Calculated properties

Crystal; Symmetry; Method; Result
NaLi₆IrO₆; C2/m; r2SCAN; "shortest Li–O distance 1.86 Å; shortest Ir–O distance 1.94 Å; shortest Na–O distance 2.39 Å"
Mg₂IrZn₂; C2/c; r2SCAN; "nearest-neighbour Zn–Zn distance 2.59 Å; shortest Ir–Zn distance 2.66 Å; shortest Mg–Zn distance 2.69 Å"
Y₄Fe₃Ga₁₆; P4/mmm; r2SCAN; "shortest Fe–Ga distance 2.42 Å; nearest-neighbour Ga–Ga distance 2.59 Å; shortest Y–Ga distance 3.01 Å"
KNaCuF₆; P312; r2SCAN; "shortest Cu–F distance 1.82 Å; shortest Na–F distance 2.27 Å; shortest K–F distance 2.65 Å"
GaCr₃Se₆; P3m1; r2SCAN; "shortest Ga–Se distance 2.39 Å; shortest Cr–Se distance 2.45 Å"
La₂ScAu₃Ge₄; P-4m2; r2SCAN; "shortest Au–Ge distance 2.55 Å; shortest Sc–Ge distance 2.72 Å; shortest La–Au distance 3.37 Å"
V6IrGe; Pm-3; r2SCAN; "nearest-neighbour V–V distance 2.35 Å; shortest V–Ir distance 2.65 Å; shortest V–Ge distance 2.66 Å"
Y3AlSe6; Cmc21; r2SCAN+rVV10; "shortest Al–Se distance 2.38 Å; shortest Y–Se distance 2.79 Å"